DFT results

formula  system  method  electron affinity [eV]
B1 silver monofluoride(001) surface  4.9 Å film  GGA-PBEsol  5.68
HMnCl3  two-dimensional structure  LDA  4.34